Computed values

Within optB86b-vdW, a heterostructure of monolayer WSe₂ on polar monolayer CuBiP₂Se₆ (2×2 on 1×1 cells, the polar layer strained to fit, the polar layer's dipole towards WSe2, which lies on its side with the Cu) (remark: not checked against measurements) is found to have a valence band maximum with respect to the top-surface vacuum level of -5.274 eV and an E_C − E_vac,top of -4.301 eV. Within r²SCAN, ZrN in Fm3̄m, #225 (in hydrostatic tension) is found to have a negative pressure −P at an average linear strain of 0.8% of 5.96 GPa, a negative pressure −P at an average linear strain of 2% of 13.7 GPa, a negative pressure −P at an average linear strain of 4% of 24.0 GPa and a negative pressure −P at an average linear strain of 6% of 31.5 GPa. Within DD-r2SCAN, W on C's site in C in Fd-3m (net spin 2 μB at charge 0 and 1 μB at charge -1) (remark: such values missed their lab check) is found to have an emission FWHM at 0 K for electron capture in charge state 0 of 0.12 eV and a spectral width of the emission at T = 0 K (h⁺ capture, initial q = -1) of 0.12 eV. Within harmonic transition-state theory on optB88-vdW//rev-vdW-DF2, the reaction SiH3Cl* → SiH2Cl* + H* on Co/Si-terminated CoSi(100) precovered with 13.7 Si per nm² (1.17 nm² cell) (remark: the same calculation in rev-vdW-DF2 missed its lab check on clean surfaces' barriers) is found to have a base-10 logarithm of the forward reaction rate constant in s⁻¹ at 200 °C of 4.9, a base-10 logarithm of the forward reaction rate constant in s⁻¹ at 300 °C of 6.0, a base-10 logarithm of the forward reaction rate constant in s⁻¹ at 400 °C of 6.7, a 300 °C reverse rate constant per site at unit coverages, log10(k/s⁻¹) of -1.6 and a log10 of the reactive sticking coefficient at 300 °C of -5.4. H₃O⁺-promoted acid hydrolysis of the Si–N bond at the SiF₂-NH unit of the silicon nitride model ring SiF₂NH(SiH₂NH)₃ in water (3 further explicit waters, etchant at 1 mol/L, associative path) was studied in B3LYP-D4/C-PCM (remark: this method missed its lab check; ωB97M-V's Si-N barriers are far below those from measured etch rates), where its ΔG(lower → upper point) at T = 25 °C using the barrier-determining pair from ωB97M-V equals 49.3 kJ mol⁻¹. Within r²SCAN, an O atom (bonded to 1 In and 3 Zn; 3.02 Å from the defect) at an O vacancy holding one H (charge +1; as H on metal; the missing O was bonded to 2 In and 2 Zn; nearest metals Zn at 2.0 Å, Zn at 2.0 Å, In at 2.2 Å, In at 2.9 Å and Zn at 3.2 Å) in a-InZnO (In:Zn = 1:5) (remark: not checked against measurements; a learned potential made the glass; without the cell's charged background, about 0.2 eV higher per unit of positive charge; with the core hole its sign may differ) is found to have an O 1s binding energy shift in the initial-state approximation, relative to the O mean in the pristine film of 0.19 eV and a defect-induced initial-state shift in the O 1s binding energy of the same atom of 0.17 eV. Within r2SCAN with HSE06 band edges, Ir at the Al position (IrAl) in ScAl₇N₈ in Cm, #8 (an ordered alloy, on the 2a site with 4 N neighbours at a mean 1.91 Å) (remark: such peaks were too low in GaN) is found to have a luminescence band maximum for radiative capture of an electron by the defect with charge +1 of 2.16 eV. Within r2SCAN on r2SCAN+rVV10 geometries, an O atom (in C6H15O6Si; bonded to H and O; accepting an H bond from O, donating an H bond to O) of the adsorbed product of the step O-Si(OEt)3* + O3 → O-Si(OEt)2(OCHMe-OOOH)* (earlier: Si(OEt)4 binds at O-H and loses OEt as EtOH) on α-cristobalite SiO₂ (101) with silanol number α_OH = 4.9 nm⁻² (single silanols) (coverage 0.61 per nm²) (remark: the product may have lower forms; less sure, as electrons probably drifted into a level that the hole pulls down) is found to have a q_Bader(O) with the core hole (hole charge included) of -0.42 e and an adsorbate Bader electron gain in the core-hole state (overstates charge transfer) of 0.08. Within r²SCAN, oxygen interstitial (O_i) in amorphous In-Ga oxide with In:Ga = 3:1 (charge -2, as an oxide ion, with O bonded to In at 2.06 Å, In at 2.06 Å, In at 2.25 Å, In at 2.34 Å) (remark: a learned potential made the glass) is found to have an ω_max of the defect (harmonic, host fixed) of 638 cm^-1 and a net atomic charge of that O from Bader analysis of -1.30 e. diffusion of the interstitial H along the coincidence interface of tetragonal WSi2(110) with Ta-terminated WC-type TaN(0001) (matched at 4:9 surface cells, rotated by 0.2°, TaN strained by 3.1% and 2.3%) was studied in RPBE (remark: the same calculation in r2SCAN missed its lab check; an idealized interface), where its migration activation energy E_a,m parallel to [1̄11] equals 0.65 eV, its activation energy for in-plane migration normal to [1̄11] equals 0.65 eV, its lowest activation energy for migration along the boundary minus that in the bulk equals 0.34 eV and its migration barrier in the easiest direction minus the bulk's, plus the segregation energy equals -1.01 eV. Within r²SCAN, Li on Ga's site next to interstitial Be in wurtzite GaN in P63mc (net spin 1 μB at charge +1 and 0 μB at charge 0) (remark: it has rearranged away from the named sites; the same atoms are lower as another defect; one charge would lose its carrier to a band; depends on the cell's size; this method missed its lab check) is found to have a donor level (0/+) above E_v of -0.12 eV and a donor level (0/+) below E_c of 2.49 eV. the product-side complex on the gas-phase ligand-exchange pathway from YCl₃ + AlI₃ to YCl₂I + AlClI₂ (singlet) was studied in ωB97M-V//ωB97X-D3(BJ) (remark: not checked against measurements), where its H(298 K) − ΣH(free reactants, 298 K) equals -165.0 kJ mol⁻¹. cubic BN (F-43m) containing 5.3×10²¹ cm⁻³ substitutional Be on B sites (6.25% site fraction) (periodic array of neutral dopants, at the undoped r2SCAN lattice, no spin-orbit coupling) was studied in HSE06 on r2SCAN geometries (remark: this method missed its lab check), where its rigid-band m*_opt of the dopant-free host at matched hole concentration equals 0.738 m₀ and its unscreened ħω_p (undoped host, rigid bands, same hole concentration) equals 3.15 eV. Interstitial F in CuAl in C2/m (having pushed one Cu off its site, cell with β = 125°) was studied in RPBE (remark: not checked against measurements; a lower pair with a displaced host atom isn't counted), where its ΔE_f relative to the most stable F site (Cu-rich limit set by E_f = 0 for a native defect) equals 0.12 eV, its ΔE_f relative to the most stable F site (Al-rich limit set by E_f = 0 for a native defect) equals 0.52 eV and its relative formation energy of F (most stable site = 0) at chemical potentials midway between the two limits equals 0.32 eV. The band of the S-O stretch of O bonded to S (one mode per cell) at the reacting site after the step OH* + MeSO3H → O3SMe* + H2O on hydroxylated m-HfO₂(1̄11) (2.3 terminal OH and 2.3 μ-OH per nm²) (1.3 nm² cell) was studied in GGA-PBEsol (remark: the product may have lower forms), where its average bond length for the stretching mode equals 1.457 Å. Within r²SCAN, the Sn–vacancy complex (SnIn–VP) in InP (in its lowest form at each charge) is found to have a lowest principal elastic dipole moment at charge 0 (positive sign: defect expands the lattice) of -13.1 eV, an intermediate eigenvalue of the elastic dipole tensor in charge state 0 (positive for lattice expansion) of -6.2 eV and a highest principal component of the elastic dipole tensor, P_max (charge state 0, positive for expansion of the host) of 1.3 eV. Within r2SCAN+rVV10, a neutral Sb atom on Si's site in Si(001)-(2×1):H at +1.5% in-plane strain (2.44 nm² cell) (remark: a state is metallic, and so sensitive to the k-mesh) is found to have a change in the cell's outward dipole (with Sb in the third atomic layer (between the dimer rows), from the slab with Sb in the ninth atomic layer) of 0.37 e Å, a change in the cell's outward dipole (with Sb in the third atomic layer (under a dimer row), from the slab with Sb in the ninth atomic layer) of 0.31 e Å, a change in the cell's outward dipole (with Sb in the fourth atomic layer (between the dimer rows), from the slab with Sb in the ninth atomic layer) of 0.28 e Å, a change in the cell's outward dipole (with Sb in the fourth atomic layer (under a dimer row), from the slab with Sb in the ninth atomic layer) of 0.29 e Å and a change in the cell's outward dipole (with Sb in the sixth atomic layer, from the slab with Sb in the ninth atomic layer) of 0.17 e Å. Within HSE06 ΔSCF on r2SCAN geometries, the La–N complex (LaHf–NO) in HfZrO₄ in Pc, #7 (polar orthorhombic phase, Hf and Zr in alternate (001) planes, charge 0, on the O site with 2 Hf at 2.12 to 2.24 Å and 2 Zr at 2.15 to 2.26 Å, atom: N with 1 O at 1.52 Å, 1 Hf at 2.14 Å, 2 Zr at 2.14 to 2.40 Å and 1 La at 2.50 Å, part of the defect) (remark: such values missed their lab check) is found to have a N 1s binding energy minus that of nitrogen substituting for oxygen in charge state -1 of 3.08 eV. Within HSE06 on r2SCAN geometries, Fe_Al substitutional defect at a 90° Shockley partial with Al core in AlAs in F4̄3m, #216 (Burgers vector 1/6⟨112⟩, line along ⟨110⟩, glide plane (111), core structure: glide set, with the double-period reconstruction, one defect per 16.1 Å of line) (remark: not checked against measurements) is found to have a most stable charge state at the dislocation core with the Fermi level at mid-gap of 1 e, a thermodynamically stable defect charge state in bulk, midgap Fermi level of -1 e and a (0/-1) transition level above the bulk valence band maximum for the defect in bulk material of 0.82 eV. Within HSE06 on r2SCAN geometries, a Ga atom (bonded to 4 O; 2.87 Å from the defect) at an O vacancy holding two H (charge 0; as two H on metals; the missing O was bonded to 3 Ga; nearest metals Ga at 1.8 Å, Ga at 1.9 Å, Ga at 2.0 Å, Ga at 2.8 Å and Ga at 3.2 Å) in non-crystalline Ga₂O₃ (remark: such values missed their lab check; a learned potential made the glass) is found to have a nuclear quadrupole coupling constant C_Q of ⁷¹Ga of 13.7 MHz. an intermediate in the insertion YCl₃(g) + SiF₂(g) → Y(SiClF₂)Cl₂(g) (singlet, with both the old and the new bonds, off the path) was studied in ωB97M-V//ωB97X-D3(BJ) (remark: not checked against measurements), where its H(298 K) − ΣH(free reactants, 298 K) equals -115.6 kJ mol⁻¹. Within LAK ΔSCF on r2SCAN geometries, an In atom (neighbours O at 2.10, 2.13, 2.15, 2.15 and 2.20 Å; nearest metal Zn at 3.24 Å; 2.14 Å from the defect) at an O vacancy (charge +2; the missing O was bonded to 2 In, 1 Ga and 1 Zn; nearest metals In at 2.1 Å, Zn at 2.3 Å, Ga at 2.5 Å, In at 2.7 Å and In at 3.4 Å) in amorphous In-Ga-Zn-O (In:Ga:Zn = 4:2:3) (remark: not checked against measurements; a learned potential made the glass; without the cell's charged background, about 0.2 eV higher per unit of positive charge) is found to have an E_B(In 3d) − ⟨E_B(In 3d, defect-free film)⟩ of 0.46 eV. Within RPBE//rev-vdW-DF2, Cp(ads) + O(ads) → cyclo[CCHCHCHCH](ads) + OH(ads) on the Pt(111) surface is found to have a barrier height from the separately adsorbed reactants of 1.68 eV. the reaction Rh(cod)(Cp)* → Rh(cyclo[CCH2CH2CHCHCH2CH2CH])(Cp)* + H* on Rh(100) (cod: 1,5-cyclooctadiene) was studied in harmonic transition-state theory on optB88-vdW//rev-vdW-DF2 (remark: the same calculation in rev-vdW-DF2 missed its lab check on barriers; only an estimate, as no saddle converged), where its base-10 logarithm of the forward reaction rate constant in s⁻¹ at 200 °C equals 7.7, its base-10 logarithm of the forward reaction rate constant in s⁻¹ at 300 °C equals 8.5, its base-10 logarithm of the forward reaction rate constant in s⁻¹ at 400 °C equals 9.0 and its log10 of the reactive sticking coefficient at 300 °C equals 0.0.